r2SCAN+DMFT at 600 K with a fixed double counting predicts that trigonal AlGaCr₂V₂ (space group P3m1, No. 156) (double counting: fixed, bands: r2scan, kelvin: 600) has a DMFT magnetic-ion character of the band-edge states (lesser of the two edge values, 0 if there is no gap or a broad band defines it) of 0.00 %.

r2SCAN+rVV10 predicts that tetragonal Mn₂RbAsTe (space group I4mm, No. 107) has a modulus of rigidity of 19 GPa and a modulus of elasticity of 46 GPa.